alpha-Ga2O3 (R-3c, #167)
functional: PBE0@PBE
calculated widest gap in the density of states around E_F: 5.140 eV
calculated E_LUMO − E_HOMO: 5.140 eV
expt.: band gap = 5.1 eV (α, corundum)